Simulation summary

Q: What does PW6B95-D3(BJ)//ωB97X-D3(BJ) (ωB97X-V for some structures) give for the gas-phase oxidative addition Ru(cymene) + HI → RuH(cymene)I (cymene: p-cymene) (remark: the same calculation in ωB97M-V missed its lab check on activation energies)?
A: The activation enthalpy at 298 K relative to the separated reactants on the triplet surface is -66.5 kJ/mol.

Task: estimate the rev-vdW-DF2//r²SCAN+rVV10 result for the etch step (*N)2HfF2 + H2O(g) → (*N)HfF2(OH) + *NH (H2O breaking the Hf-N back bond; once the site has reacted with 1 HF; Hf in place of the reacting Si atom; the site also has a dative bond to *NH; the site also has a dative bond to *NH2) on (0001) face of beta-Si3N4 carrying 6.0 NH2 and 6.0 NH groups per square nanometer (1.50 nm² supercell) (remark: r2SCAN+rVV10 missed its lab check on barriers; a higher saddle may lie on the way).
Answer: activation energy from the adsorbed state 1.28 eV, relative TS energy (separated reactants = 0) 0.71 eV and reverse barrier height 1.63 eV

Task: estimate the HSE06 ΔSCF on r²SCAN geometries result for a Zn atom (with a share of the trapped electrons; neighbours O at 1.94, 1.98 and 2.02 Å; nearest metal In at 2.80 Å; 2.51 Å from the defect) at interstitial H (charge -1; as a hydroxyl; nearest metals In at 2.3 Å, Zn at 2.4 Å, In at 2.5 Å, Zn at 2.5 Å and In at 2.7 Å) in amorphous In-Ga-Zn oxide (In:Ga:Zn = 4:1:1) (remark: not checked against measurements; a learned potential made the glass; it may ionize in a larger cell; metals trap two of the electrons, and in HSE06 such forms are almost never as stable as charge +1; without the cell's charged background, about 0.2 eV higher per unit of positive charge).
Answer: Zn 2p core-level shift (CLS) from the mean Zn binding energy in the pristine film -0.51 eV

Q: What does PBEsol on r²SCAN geometries give for an excess Al atom in non-crystalline HfSiO4 (E_F halfway between the valence and conduction band edges) (remark: not checked against measurements; a learned potential made the glass)?
A: The thermodynamically stable charge state is 3 e.

Q: What does transition-state theory on r²SCAN+rVV10 give for the reaction Ru(EtCp)2 → C14H17Ru* + H* (by C-H scission; Ru(EtCp)2 = bis(ethylcyclopentadienyl)ruthenium) at a full inhibitor layer of thiophene (bound by thiophene → C4H4S*; 2.5 per nm²), less one molecule per cell, on bare Ru(0001) (1.57 nm² cell, gas at 10 Pa) (remark: not checked against measurements; an unconfirmed saddle; with estimated vibrations)?
A: The Arrhenius E_a of the reaction from the adsorbed state at 250 °C is 0.43 eV, the log10 of the first-order pre-exponential factor for reaction of the adsorbed species in s⁻¹ at 250 °C is 12.8, the log10 of the forward rate constant from the adsorbed state (s⁻¹) at 250 °C is 8.7, the log10 k_r (reverse reaction, k_r in s⁻¹) at 250 °C is 9.5 and the lg of the reactive collision probability at the surface at 250 °C is 0.0.

Task: estimate the r²SCAN+rVV10 result for bis(ethylcyclopentadienyl)ruthenium adsorbed on a full inhibitor layer of butylphosphonic acid (bound by BuPO3H2 → PC4H10O3* + ½ H2; 5.4 per nm²) on clean (110) facet of W (1.48 nm² surface unit cell).
Answer: d_min(H_molecule–C_inhibitor) 2.73 angstrom, h(Ru) of the precursor above the uppermost heavy atom of the unperturbed layer 2.5 angstrom and adsorbate net charge from Bader analysis 0.01 e

Q: What does r²SCAN+rVV10 give for a vacuum-separated ZrO2 (111) slab containing 5 cation planes and constructed from the non-centrosymmetric orthorhombic structure (space group Pca2_1) (polar axis along c, 1 O per surface replaced by 2 F each, per 46 Å² cell) (remark: not checked against measurements; includes the effect of the field from its faces' net charge; it may have no barrier to the lower form; only metastable)?
A: The excess stress per surface in the direction of the 7.17 Å cell edge (positive values tensile) is 1.14 N/m, the excess stress per surface transverse to the 7.17 Å cell edge (positive values tensile) is 2.25 N/m and the absolute in-plane excess shear stress per surface parallel to the 7.17 Å cell edge is 0.37 N/m.

Task: estimate the rev-vdW-DF2//r²SCAN+rVV10 result for the reaction C (second layer) + Si (top layer) → C (top layer) + Si (second layer) (direct exchange between the top two layers; the two bonded atoms swap places directly, with no adatom or vacancy to help) on H/Si(001)-(2×1) with ε∥ = −3.0% (surface cell area 2.22 nm²) (remark: not checked against measurements).
Answer: E_rxn -0.14 eV

Task: estimate the r2SCAN result for interstitial Al in AuAl2 in Fm-3m (remark: not checked against measurements).
Answer: effective energy of formation of the defect at 300 °C, stoichiometric crystal 1.49 eV

Task: estimate the RPBE//r²SCAN+rVV10 result for the reaction Bi (adatom) + Sb (top layer) → Bi (top layer) + Sb (adatom) (an adatom's exchange into the top layer) on GaSb(110) clean surface (surface cell area 1.58 nm²) (remark: not checked against measurements).
Answer: E_rxn 0.21 eV

Q: What does r²SCAN+rVV10 give for an F atom (bonded to C; one of 12 alike) of gaseous bis(hexafluoroacetylacetonato)palladium (Pd(hfac)2) (isolated molecule)?
A: The bonded F–C distance is 1.34 angstrom.

Q: What does binary-encounter-Bethe (BEB) theory on Hartree-Fock orbitals with an ωB97M-V threshold give for gaseous Si(vinyl)F2 (name: difluoro(vinyl)silicon) (remark: not checked against measurements)?
A: The total electron ionization cross section at 70 eV is 8.66 Å², the total electron ionization cross section at 100 eV is 8.74 Å², the total electron ionization cross section at 200 eV is 7.34 Å², the total electron ionization cross section at 500 eV is 4.52 Å² and the total electron ionization cross section at 1000 eV is 2.80 Å².

Task: estimate the r2SCAN result for an N dangling bond (backed by three Ga) near the interface of Al2O3 on GaN(0001) (1.1 Å into the GaN from interface 2, the N face, (000-1), of GaN against Al2O3, total charge 0, reaction: N-H → bare N + H on a nearby anion) (remark: one path at one site in one model; the end is hardly a minimum; not checked against measurements).
Answer: reverse reaction barrier 0.01 eV and ΔE_rxn 2.14 eV

Task: estimate the ωB97M(2)//PBE0-D3(BJ) result for the gas-phase reaction SiH3OH → SiHOH + H2 (remark: the same calculation in ωB97M-V missed its lab check on main-group barriers).
Answer: activation enthalpy at 298 K (one step) 278.1 kJ/mol

Task: estimate the LDA result for nonstoichiometric perovskite SrTiO3 missing 1 Sr and 1 O per 4-formula-unit supercell (lowest-energy config. found, stress = 0, SG Cm, pseudocubic a ≤ b ≤ c) (remark: not checked against measurements; functionals disagree on whether it's polar; omits the quantum motion that keeps real SrTiO3 non-polar; includes local shifts around the defects).
Answer: average Ti polar off-centering along a 0.055 angstrom, site-averaged Ti polar displacement δ_b 0.130 angstrom and mean Ti polar displacement along the c axis 0.000 angstrom

Q: What does ωB97M-V//ωB97X-D3(BJ) give for the gas-phase dissociative electron attachment e⁻ + MnO2F → MnOF⁻ + O (remark: not checked against measurements; unsure, as CCSD(T) disagrees; a ground state's spin is unsure)?
A: The E_th (thermochemical, 0 K) is 0.92 eV.

Q: What does r²SCAN-D4//ωB97X-D3(BJ) give for dissociative ionization of gas-phase LaF2 by electron impact to give LaF⁺ + F + 2e⁻ (remark: not checked against measurements)?
A: The E_th (thermochemical, 0 K) is 12.19 eV.

Q: What does HSE06 (partly with r²SCAN force constants) + T-matrix and Boltzmann transport give for a Cu dopant on a Mg site in periclase (MgO) (q = -1, defect density 1×10²⁰ cm⁻³, without phonon-carrier scattering) (remark: the same calculation in r2SCAN missed its lab check on dopants that give free carriers)?
A: The mean rate of pure mass-difference scattering of phonons by defects at 2 THz is 0.29 ns⁻¹, the mean rate of pure mass-difference scattering of phonons by defects at 3 THz is 2.1 ns⁻¹, the mean rate of pure mass-difference scattering of phonons by defects at 4 THz is 12 ns⁻¹, the mean rate of pure mass-difference scattering of phonons by defects at 6 THz is 170 ns⁻¹, the mean rate of pure mass-difference scattering of phonons by defects at 8 THz is 37 ns⁻¹ and the mean rate of pure mass-difference scattering of phonons by defects at 12 THz is 18 ns⁻¹.

Task: estimate the PBE0-D3(BJ)//ωB97X-D3(BJ) result for the gas-phase ion-pair formation e⁻ + SiF3(NEtMe) → SiF3⁻ + NEtMe⁺ (rearranged) + e⁻ (remark: not checked against measurements).
Answer: E_th (thermochemical, 0 K) 7.28 eV

Task: estimate the scalar-relativistic r²SCAN result for an isolated pair of neutral H and W atoms (lowest electronic state found).
Answer: energy spacing of the two most stable electronic configurations identified at an interatomic distance of 1.2 Å 0.83 eV and energy spacing of the two most stable electronic configurations identified at an interatomic distance of 1.3 Å 0.93 eV

Task: estimate the rev-vdW-DF2 result for Mo(NH2)(HF)F3 adsorbed on Mo/N-terminated β-Mo2N(001) (remark: this method missed its lab check).
Answer: E_f (vs. Mo(s), HF(g), NH3(g), H2(g)) -5.40 eV

Task: estimate the transition-state theory on PBE0-D3(BJ) result for the gas-phase reaction SbH2(OEt) → SbH2(OH) + C2H4 (remark: not checked against measurements).
Answer: log10 of the HPL rate constant k∞ in s⁻¹ at 200 °C -13.8, log10 of the HPL rate constant k∞ in s⁻¹ at 300 °C -8.9 and log10 of the HPL rate constant k∞ in s⁻¹ at 400 °C -5.5

Q: What does ωB97M-V//ωB97X-D3(BJ) give for gaseous Mo(NtBu)(NMe2)2 (name: (tert-butylimido)bis(dimethylamido)molybdenum) (remark: a ground state's spin is unsure)?
A: The singlet–triplet electronic energy gap (E_T − E_S) is 0.14 eV.

Q: What does HSE06 give for a V_O filled by one H in amorphous In-Zn-O, In:Zn = 1:2 (mean over sites, Fermi level at the conduction band minimum, against ½O2 and ½H2) (remark: a learned potential made the glass; not checked against measurements; some of its traps are shallow in r2SCAN, and may ionise in a larger cell)?
A: The E_form, charge state -1 is 4.53 eV.

Task: estimate the HSE06 on r²SCAN+rVV10 geometries result for AlN in the flat-layer P6_3/mmc-type hexagonal structure (planarity imposed), with Mg on 25% and Ti on 25% of cation sites (unstressed, disorder represented by a single Al24Mg12Ti12N48 quasirandom cell) (remark: this method missed its lab check).
Answer: calculated band gap (counting any defect levels) 1.76 eV

Task: estimate the HSE06 ΔSCF on r²SCAN geometries result for the Cl-As pair (Cl_{i}–As_{Si}) in diamond cubic Si in Fd-3m (charge 0, atom: As with 6 Si at 2.37 to 2.94 Å and 1 Cl at 2.70 Å, part of the defect) (remark: such values missed their lab check; one k-point can split like atoms by about 0.3 eV).
Answer: As 3d core-level shift with respect to As_Si in the +1 charge state -1.48 eV

Q: What does r²SCAN+rVV10//rev-vdW-DF2 give for CH3O* → CH3* + O* on Al/Ir-terminated IrAl(110) (remark: not checked against measurements)?
A: The energy of reaction with all species adsorbed separately is -0.29 eV.

Task: estimate the r²SCAN + transition-state theory with r²SCAN vibrations result for V_Lu–V_Si complex in LuSi in Cmcm (remark: this method missed its lab check on diffusion in compounds; a lower path may exist).
Answer: log10 of the defect diffusion coefficient along the b axis in cm²/s at 300 °C -18.6

Task: estimate the r²SCAN+rVV10 result for polar orthorhombic (Pca21) ZrO2 with La on 6.25% of the cation sites and Mo on 3.12% of the cation sites (stress-free, one quasi-random Zr29La2MoO64 cell).
Answer: mass density ρ 6.055 g/cm³ and effective frequency of the polar phonons 281 cm^-1

Q: What does LAK on r²SCAN geometries give for a Zn atom (bonded to 4 O at 1.93 to 2.02 Å) in amorphous In-Ga-Zn oxide (In:Ga:Zn = 4:2:3) (defect-free, quenched sample 3) (remark: such values missed their lab check; a learned potential made the glass)?
A: The ⁶⁷Zn quadrupolar coupling constant C_Q is 34.6 MHz.

Task: estimate the rev-vdW-DF2 result for gaseous MoCl5 in the saturated vapor over solid Mo2Cl10 (molecular crystal, space group Pnma, 4 formula units per primitive cell) (remark: this method missed its lab check on differences between like compounds; melting and decomposition are ignored; the crystal's vibrations may need more k-points; the crystal's electronic state is unsure; this functional's sublimation energies depend on the pseudopotentials).
Answer: mole fraction at T(P_vap = 1 Torr) 1

Task: estimate the PBE0-D3(BJ)//ωB97X-D3(BJ) result for the gas-phase dissociative ionization e⁻ + Al(SiMe3)Cl2 → AlCl2 + SiMe3⁺ + 2 e⁻ (remark: not checked against measurements).
Answer: E_th (thermochemical, 0 K) 9.23 eV